Computed values

According to r2SCAN, Sn<sub>3</sub>P<sub>4</sub> [P-43m] (ε<sub>biax</sub> = +0.8% in the (111) plane) has an E<sub>onset</sub> (α = 10 μm⁻¹) of 1.766 eV, a power reflection coefficient at 589 nm of 40.76 %, a n at 589 nm of 4.270, a k (589 nm) of 1.031, a n at 193 nm of 1.211 and a k (193 nm) of 2.562.